With r2SCAN+U, we obtain for V3In2Ag3O12 (Ia-3d, No. 230) a volumetric mass density of 5.72 g/cm3 and an energy above the lowest-energy combination of other phases of 18 meV per atom. Calculations on LaAl2Si2 (P-3m1) with r2SCAN meta-GGA yield a volumetric mass density of 3.80 g/cm3, an energy above the lowest-energy combination of other phases of -6 meV per atom, an atomisation energy per atom of 4.55 eV atom⁻¹ and a density of states at the Fermi level of 0.36 per eV per atom. With r2SCAN meta-GGA, we obtain for CsMgZnBiSe (C2221) a volumetric mass density of 5.30 g/cm3, an energy above the lowest-energy combination of other phases of 45 meV per atom and an atomisation energy per atom of 2.54 eV atom⁻¹. With r2SCAN meta-GGA, we obtain for Ti3SrN4 (R-3m, No. 166) a volumetric mass density of 5.45 g/cm3, an energy above the lowest-energy combination of other phases of 144 meV per atom, an atomisation energy per atom of 6.01 eV atom⁻¹ and a density of states at the Fermi level of 0.28 per eV per atom. Calculations on In2CdGeN4 (Pnma, No. 62) with r2SCAN meta-GGA yield a volumetric mass density of 6.71 g/cm3, an energy above the lowest-energy combination of other phases of 29 meV per atom and an atomisation energy per atom of 3.69 eV atom⁻¹. With r2SCAN+rVV10, we obtain for SrThAsP (F-43m) a volumetric mass density of 6.23 g/cm3, an energy above the lowest-energy combination of other phases of 3 meV per atom and an atomisation energy per atom of 5.33 eV atom⁻¹. With r2SCAN meta-GGA, we obtain for MgNa3As (P4/nmm, No. 129) a volumetric mass density of 1.91 g/cm3, an energy above the lowest-energy combination of other phases of 22 meV per atom, an atomisation energy per atom of 2.02 eV atom⁻¹ and a density of states at the Fermi level of 0.22 per eV per atom. With DFT (PBEsol), we obtain for ReHf2B2 (P4/mbm, No. 127) a volumetric mass density of 14.72 g/cm3, an energy above the lowest-energy combination of other phases of -20 meV per atom and a density of states at the Fermi level of 0.22 per eV per atom.